{"formula": "NiMg4O5", "sg": "C2/m, monoclinic", "case": "collinear up-up-down state", "xc": "WC", "largest local magnetic moment (spin contribution) [μB]": 1.555, "total energy relative to the ferromagnetically initialised calculation [meV per Ni atom]": 5.682}
{"formula": "Al2Cd2O5", "sg": "R3m, rhombohedral", "xc": "GGA-PBEsol", "ΔEf [eV/atom]": -2.01}
{"formula": "Ti2Co3Al", "sg": "P4/mmm", "xc": "HSE12s", "remark": "doubtful", "theoretical E_gap [eV]": 0.00}
{"formula": "NiCu4Al2", "sg": "R-3m", "xc": "r²SCAN", "a-axis lattice constant [Å]": 2.649, "unit-cell edge length c [Å]": 42.19, "density ρ [g/cm^3]": 7.130, "avg. NN distance rNN [Å]": 2.500, "minimum distance from Al to its nearest neighbors [Å]": 2.470, "longest Al bond length in the first coordination shell [Å]": 2.649}
{"formula": "AuAg", "sg": "Pmma, orthorhombic", "xc": "r²SCAN", "a-axis lattice constant [Å]": 4.814, "b-axis lattice constant [Å]": 2.855, "unit-cell edge length c [Å]": 5.078, "density ρ [g/cm^3]": 14.51, "avg. NN distance rNN [Å]": 2.855}
{"formula": "CrNaSe2", "sg": "P-3m1, trigonal", "case": "4.5 GPa", "observed": "CrNaSe2 (R-3m) at ambient pressure: ordered moment = 2.3 μB (for Cr, neutron diffraction)", "xc": "r²SCAN", "largest local magnetic moment (spin contribution) [μB]": 3.023, "orbital magnetic moment μL of the most magnetic species [μB]": 0.005}
{"formula": "Ga4NP2As", "sg": "Cm, monoclinic", "case": "+3% uniaxial strain parallel to [001]", "xc": "r²SCAN", "E_strain [meV per atom]": 7.669, "uniaxial normal stress (compression negative) [GPa]": 4.502}
{"formula": "A15 niobium-three-tin", "sg": "Pm-3n, cubic", "case": "biaxial ε∥ = -3%, (110) plane", "xc": "PET-OMat-S (machine-learned potential)", "E_strain [meV per atom]": 21.08, "direction-averaged in-plane stress σip (positive for tension) [GPa]": -6.878}
{"formula": "PdCo3", "sg": "Pmmn, orthorhombic", "xc": "PBEsol+SOC", "average DOS within approximately ±0.2 eV of the Fermi level [states/eV per atom]": 0.755, "largest local magnetic moment (spin contribution) [μB]": 1.772, "largest orbital moment magnitude on any atom [μB]": 0.081}
{"formula": "Pb3MgS3Se", "sg": "R3m, rhombohedral", "case": "biaxial ε∥ = +4.5%, (0001) plane", "xc": "r²SCAN", "V/N [Å³ per atom]": 26.1}
{"formula": "MgK2Cl2Br2", "sg": "I4/mmm, tetragonal", "xc": "SCAN", "theoretical E_gap [eV]": 5.20}
{"formula": "In3NiCo2", "sg": "I4/mmm, tetragonal", "case": "I4/mmm-ordered, unlike-pair fraction 67%", "xc": "GGA-PBEsol", "density ρ [g/cm^3]": 9.796, "avg. NN distance rNN [Å]": 2.669, "a-axis lattice constant [Å]": 4.371, "unit-cell edge length c [Å]": 18.49}
{"formula": "NbTaB3", "sg": "Amm2, orthorhombic", "case": "+1.5% strain along [010], no Poisson relaxation", "xc": "r²SCAN", "average DOS within approximately ±0.2 eV of the Fermi level [states/eV per atom]": 0.258, "E_strain [meV per atom]": 3.303, "uniaxial normal stress (compression negative) [GPa]": 7.106}
{"formula": "Zn4CuAg", "sg": "C2/m, monoclinic", "case": "biaxial ε∥ = -4.5%, (100) plane", "xc": "GGA-PBEsol", "average DOS within approximately ±0.2 eV of the Fermi level [states/eV per atom]": 0.210, "E_strain [meV per atom]": 24.70, "direction-averaged in-plane stress σip (positive for tension) [GPa]": -5.195}
{"formula": "Ni2PtCoSi4", "sg": "I4mm, tetragonal", "case": "I4mm-ordered, unlike-pair fraction 20%", "xc": "HISS", "theoretical E_gap [eV]": 0.00}
{"formula": "GaMnGe", "sg": "P4/nmm, tetragonal", "observed": "ordered moment = 1.66 μB (Cu2Sb type, for Mn, M(I) site)", "xc": "LDA+SOC", "average DOS within approximately ±0.2 eV of the Fermi level [states/eV per atom]": 0.709, "largest local magnetic moment (spin contribution) [μB]": 1.628, "largest orbital moment magnitude on any atom [μB]": 0.023}